Calculated properties

GaAgPtMg (F-43m, No. 216); PET-OMAD-S (machine-learned potential); lowest zone-centre optic mode frequency (negative when imaginary) 82.65 cm⁻¹
V2TiC2 (R-3m, No. 166); MACE-MPA-0 (machine-learned potential); lowest zone-centre optic mode frequency (negative when imaginary) 172.1 cm⁻¹
Cu2Ba3O6 (I4/mmm, No. 139); MACE-MPA-0 (machine-learned potential); lowest zone-centre optic mode frequency (negative when imaginary) 63.74 cm⁻¹
K5H3F2 (C2/m); SevenNet-0+D3(BJ) (machine-learned potential); lowest zone-centre optic mode frequency (negative when imaginary) 77.48 cm⁻¹
AlVO3 (P21/m, No. 11); PBEsol (remark: not the ground state); lowest zone-centre optic mode frequency (negative when imaginary) 170.9 cm⁻¹
Ga3NAsSb (Cm, No. 8); PBEsol; lowest zone-centre optic mode frequency (negative when imaginary) 52.85 cm⁻¹
Ni4CaGe6 (I-42m, No. 121); PBEsol; lowest zone-centre optic mode frequency (negative when imaginary) 55.49 cm⁻¹
Al6CuLa2Si4 (R-3m, No. 166); PET-OMAD-S (machine-learned potential); lowest zone-centre optic mode frequency (negative when imaginary) 55.09 cm⁻¹
Pd3Pt2Y (R-3m, No. 166); PET-OMAD-S (machine-learned potential); lowest zone-centre optic mode frequency (negative when imaginary) 73.86 cm⁻¹
GaZn2Hf2 (P4/mbm, No. 127); SevenNet-l3i5 (machine-learned potential); lowest zone-centre optic mode frequency (negative when imaginary) 36.44 cm⁻¹
NiInO3 (Pnma, No. 62); PBEsol (remark: doubtful); lowest zone-centre optic mode frequency (negative when imaginary) 70.60 cm⁻¹
Rb3Na2AuSb2 (R-3m); PBEsol; lowest zone-centre optic mode frequency (negative when imaginary) 42.49 cm⁻¹
In3PtSc4 (P4/mmm, No. 123); MACE-MPA-0 (machine-learned potential); lowest zone-centre optic mode frequency (negative when imaginary) 48.94 cm⁻¹
NbTaTi2C3 (R3m, No. 160); PET-OMat-S (machine-learned potential); lowest zone-centre optic mode frequency (negative when imaginary) 83.53 cm⁻¹
Ti6ZrSb6 (P6/mmm, No. 191); PET-MAD-S 1.6 (machine-learned potential); lowest zone-centre optic mode frequency (negative when imaginary) 64.53 cm⁻¹
Co6Ti5Sc (Immm, No. 71); PET-OMat-S (machine-learned potential); lowest zone-centre optic mode frequency (negative when imaginary) 112.4 cm⁻¹